Computed values

According to DFT (r2SCAN), Ba2AlNbO6 (space group Fm-3m) has a volume of 12.7 Å³/atom.
According to BEEF-vdW, Ta5AlC4 (space group R-3m) (compare: mixture) has an E_f (BEEF-vdW) of -0.513 eV atom⁻¹, a formation energy uncertainty from the BEEF-vdW ensemble of 0.165 eV atom⁻¹, an uncertainty in the energy above the competing-phase mixture of 8 meV/atom and a fraction of the ensemble in which it is lower in energy than the mixture of competing phases of 0.0 %.
At the r²SCAN+rVV10 level, K4Hf3Se14 (space group C2/c) shows a shear modulus G of 12.3 GPa and a Young's modulus (Y) of 31.2 GPa.
According to r²SCAN+rVV10, α-Hg2MoO4 (space group C2/c) has an E_form of -1.40 eV atom⁻¹.